{"formula": "H-transfer step from adsorbed CH2CH to the Ru(10-11) surface, CH2CH* → C2H2* + H*", "xc": "rev-vdW-DF2", "length of the breaking C-H bond in the transition state [Å]": 1.52, "abs(ν_imag) at the TS, rigid slab [cm^-1]": 756, "net Bader charge of the adsorbate at the transition state [e]": -0.55, "ZPE(TS) − ZPE(reactant state) [eV]": -0.12}